Simulation summary

gas-phase reaction CH3CH(CH3)NCHCH3 → CH3CHCH2 + CH3CHNH / PBE0-D3(BJ) / size of the transition state's single imaginary frequency 942 1/cm / length of the breaking C-H bond in the transition state 1.794 Å / length of the breaking C-N bond in the transition state 1.504 Å / N-H bond length in the transition state (forming bond) 1.119 Å
gas-phase reaction Pb(NMe2)4 → PbH(NMe2)3 + MeN=CH2 / PBE0-D3(BJ) / size of the imaginary frequency along the reaction coordinate at the transition state 1856 1/cm / C-H distance of the breaking bond at the TS 1.359 Å / Pb-N distance of the breaking bond at the TS 3.935 Å / forming Pb-H bond length in the transition state 2.027 Å
gas-phase reaction InH2(NHMe) → InH + MeNH2 / PBE0-D3(BJ) / size of the imaginary frequency along the reaction coordinate at the transition state 1256 1/cm / In-H distance of the breaking bond at the TS 1.792 Å / In-N distance of the breaking bond at the TS 2.201 Å / forming N-H bond length in the transition state 1.639 Å
gas-phase reaction AlH3 + NH3 → AlH2(NH2) + H2 / PBE0-D3(BJ) / size of the imaginary frequency along the reaction coordinate at the transition state 1279 1/cm / N-H distance of the breaking bond at the TS 1.405 Å / Al-H distance of the breaking bond at the TS 1.811 Å / H-H distance of the forming bond at the TS 1.004 Å / forming Al-N bond length in the transition state 1.900 Å
gas-phase reaction IrHBr2 → IrBr + HBr / PBE0-D3(BJ) / size of the imaginary frequency along the reaction coordinate at the transition state 729 1/cm / Ir-H distance of the breaking bond at the TS 2.441 Å / Ir-Br distance of the breaking bond at the TS 2.464 Å / forming Br-H bond length in the transition state 1.454 Å
gas-phase reaction InH2(NEt2) → InH2(NHEt) + C2H4 / PBE0-D3(BJ) / size of the imaginary frequency along the reaction coordinate at the transition state 1101 1/cm / C-H distance of the breaking bond at the TS 1.663 Å / N-C distance of the breaking bond at the TS 1.524 Å / forming N-H bond length in the transition state 1.162 Å
the gas-phase reaction LaH3 + H2O → LaH2(OH) + H2 / PBE0-D3(BJ) / size of the imaginary frequency along the reaction coordinate at the transition state 593 1/cm / O-H distance of the breaking bond at the TS 1.124 Å / La-H distance of the breaking bond at the TS 2.267 Å / H-H distance of the forming bond at the TS 1.184 Å / forming La-O bond length in the transition state 2.394 Å
gas-phase reaction Sn(iPr)(NMe2)3 → SnH(iPr)(NMe2)2 + MeN=CH2 / PBE0-D3(BJ) / size of the imaginary frequency along the reaction coordinate at the transition state 815 1/cm / C-H distance of the breaking bond at the TS 1.474 Å / Sn-N distance of the breaking bond at the TS 2.449 Å / forming Sn-H bond length in the transition state 1.955 Å
gas-phase reaction InH2(SMe) → InH + MeSH / PBE0-D3(BJ) / size of the imaginary frequency along the reaction coordinate at the transition state 961 1/cm / In-H distance of the breaking bond at the TS 1.751 Å / In-S distance of the breaking bond at the TS 2.681 Å / forming S-H bond length in the transition state 1.957 Å
gas-phase reaction Nb(NtBu)(NEt2)3 + H2O → Nb(NtBu)(NEt2)2(OH) + HNEt2 / PBE0-D3(BJ) / size of the imaginary frequency along the reaction coordinate at the transition state 557 1/cm / O-H distance of the breaking bond at the TS 1.117 Å / Nb-N distance of the breaking bond at the TS 2.243 Å / forming N-H bond length in the transition state 1.409 Å / forming Nb-O bond length in the transition state 2.337 Å
gas-phase reaction AsH2(OtBu) → AsH2(OH) + Me2C=CH2 / PBE0-D3(BJ) / size of the imaginary frequency along the reaction coordinate at the transition state 1464 1/cm / C-H distance of the breaking bond at the TS 1.299 Å / O-C distance of the breaking bond at the TS 2.103 Å / forming O-H bond length in the transition state 1.327 Å
gas-phase reaction SiH3(NsBu2) + NH3 → SiH3(NH2) + HNsBu2 / PBE0-D3(BJ) / size of the imaginary frequency along the reaction coordinate at the transition state 1301 1/cm / N-H distance of the breaking bond at the TS 1.328 Å / Si-N distance of the breaking bond at the TS 1.897 Å / forming N-H bond length in the transition state 1.249 Å / forming Si-N bond length in the transition state 2.048 Å
gas-phase reaction Mo(NMe2)4 → MoH(NMe2)3 + MeN=CH2 / PBE0-D3(BJ) / size of the imaginary frequency along the reaction coordinate at the transition state 644 1/cm / C-H distance of the breaking bond at the TS 1.662 Å / Mo-N distance of the breaking bond at the TS 1.950 Å / forming Mo-H bond length in the transition state 1.723 Å
the gas-phase reaction In(OEt)3 + NH3 → In(NH2)(OEt)2 + EtOH / PBE0-D3(BJ) / size of the imaginary frequency along the reaction coordinate at the transition state 1081 1/cm / N-H distance of the breaking bond at the TS 1.324 Å / In-O distance of the breaking bond at the TS 2.178 Å / forming O-H bond length in the transition state 1.196 Å / forming In-N bond length in the transition state 2.152 Å
the gas-phase reaction SEt2 → SHEt + C2H4 / PBE0-D3(BJ) / size of the imaginary frequency along the reaction coordinate at the transition state 1025 1/cm / C-H distance of the breaking bond at the TS 1.324 Å / S-C distance of the breaking bond at the TS 2.525 Å / forming S-H bond length in the transition state 1.677 Å
the gas-phase reaction cyclo[C(CH2CH3)CH2CH2CH2CH2CH] → cyclo[C(CH2CH3)CHCH2CH2CHCH] + H2 / PBE0-D3(BJ) / size of the transition state's single imaginary frequency 1041 1/cm / shortest C-H distance in the transition state (breaking bond) 1.624 Å / longest C-H distance in the transition state (breaking bond) 1.638 Å / H–H distance at the transition state (forming bond) 0.907 Å
gas-phase reaction Sn(OEt)4 + H2O → Sn(OH)(OEt)3 + EtOH / PBE0-D3(BJ) / size of the imaginary frequency along the reaction coordinate at the transition state 947 1/cm / O-H distance of the breaking bond at the TS 1.253 Å / Sn-O distance of the breaking bond at the TS 2.114 Å / forming O-H bond length in the transition state 1.175 Å / forming Sn-O bond length in the transition state 2.154 Å
the gas-phase reaction In(OiPr) → In(OH) + propene / PBE0-D3(BJ) / size of the imaginary frequency along the reaction coordinate at the transition state 1409 1/cm / C-H distance of the breaking bond at the TS 1.603 Å / O-C distance of the breaking bond at the TS 1.634 Å / forming O-H bond length in the transition state 1.112 Å
the gas-phase reaction BMe2(iBu) → BHMe2 + Me2C=CH2 / ωB97M-V / size of the imaginary frequency along the reaction coordinate at the transition state 357 1/cm / C-H distance of the breaking bond at the TS 1.786 Å / B-C distance of the breaking bond at the TS 1.786 Å / forming B-H bond length in the transition state 1.240 Å
the gas-phase reaction TaF4(OiPr) → TaHF4 + Me2CO / ωB97M-V / size of the imaginary frequency along the reaction coordinate at the transition state 144 1/cm / C-H distance of the breaking bond at the TS 2.031 Å / Ta-O distance of the breaking bond at the TS 2.148 Å / forming Ta-H bond length in the transition state 1.820 Å
gas-phase reaction AsH2(OtBu) → AsH + tBuOH / PBE0-D3(BJ) / size of the imaginary frequency along the reaction coordinate at the transition state 1540 1/cm / As-H distance of the breaking bond at the TS 1.658 Å / As-O distance of the breaking bond at the TS 2.023 Å / forming O-H bond length in the transition state 1.274 Å
the gas-phase reaction SiH3(nBu) → SiH4 + C4H8, C4H8: 1-butene / PBE0-D3(BJ) / size of the imaginary frequency along the reaction coordinate at the transition state 937 1/cm / C-H distance of the breaking bond at the TS 1.712 Å / Si-C distance of the breaking bond at the TS 2.119 Å / forming Si-H bond length in the transition state 1.585 Å
gas-phase reaction BiH2(SH) → BiH + H2S / PBE0-D3(BJ) / size of the imaginary frequency along the reaction coordinate at the transition state 769 1/cm / Bi-H distance of the breaking bond at the TS 1.990 Å / Bi-S distance of the breaking bond at the TS 2.724 Å / forming S-H bond length in the transition state 1.609 Å
gas-phase reaction SiH3I → SiH2 + HI / PBE0-D3(BJ) / size of the imaginary frequency along the reaction coordinate at the transition state 592 1/cm / Si-H distance of the breaking bond at the TS 2.435 Å / Si-I distance of the breaking bond at the TS 2.965 Å / forming I-H bond length in the transition state 1.634 Å
gas-phase reaction SiH3F → SiH2 + HF / PBE0-D3(BJ) / size of the imaginary frequency along the reaction coordinate at the transition state 1209 1/cm / Si-H distance of the breaking bond at the TS 1.679 Å / Si-F distance of the breaking bond at the TS 1.964 Å / forming F-H bond length in the transition state 1.135 Å
gas-phase reaction SbH2(NiPr2) → SbH + HNiPr2 / PBE0-D3(BJ) / size of the imaginary frequency along the reaction coordinate at the transition state 1438 1/cm / Sb-H distance of the breaking bond at the TS 1.800 Å / Sb-N distance of the breaking bond at the TS 2.200 Å / forming N-H bond length in the transition state 1.509 Å
gas-phase reaction SnMe3(OMe) → SnHMe3 + HCHO / PBE0-D3(BJ) / size of the imaginary frequency along the reaction coordinate at the transition state 447 1/cm / C-H distance of the breaking bond at the TS 1.363 Å / Sn-O distance of the breaking bond at the TS 2.482 Å / forming Sn-H bond length in the transition state 1.907 Å
gas-phase reaction PH2(OEt) → PH2(OH) + C2H4 / PBE0-D3(BJ) / size of the imaginary frequency along the reaction coordinate at the transition state 1527 1/cm / C-H distance of the breaking bond at the TS 1.312 Å / O-C distance of the breaking bond at the TS 2.048 Å / forming O-H bond length in the transition state 1.334 Å
gas-phase reaction MoO2HF → MoO2 + HF / ωB97M-V (remark: the program warned about an electronic state) / size of the imaginary frequency along the reaction coordinate at the transition state 742 1/cm / Mo-H distance of the breaking bond at the TS 1.923 Å / Mo-F distance of the breaking bond at the TS 2.106 Å / forming F-H bond length in the transition state 1.082 Å
the gas-phase reaction Fe(hfac)3 + H2O → Fe(OH)(hfac)2 + Hhfac, hfac: hexafluoroacetylacetonato / PBE0-D3(BJ) (remark: a ground state's spin is unsure) / size of the imaginary frequency along the reaction coordinate at the transition state 842 1/cm / O-H distance of the breaking bond at the TS 1.287 Å / Fe-O distance of the breaking bond at the TS 2.357 Å / forming O-H bond length in the transition state 1.147 Å / forming Fe-O bond length in the transition state 1.908 Å
the gas-phase reaction TaCl4(NEtMe) → TaHCl4 + MeN=CHMe / PBE0-D3(BJ) / size of the imaginary frequency along the reaction coordinate at the transition state 303 1/cm / C-H distance of the breaking bond at the TS 1.886 Å / Ta-N distance of the breaking bond at the TS 2.211 Å / forming Ta-H bond length in the transition state 1.812 Å
gas-phase reaction Al(C2H5)2(EtCp) → Al(cyclo[C(CH2CH2)CHCHCHCH])(C2H5) + C2H6 / PBE0-D3(BJ) / size of the transition state's single imaginary frequency 1452 1/cm / length of the breaking C-H bond in the transition state 1.525 Å / length of the breaking Al-C bond in the transition state 2.182 Å / C-H bond length in the transition state (forming bond) 1.434 Å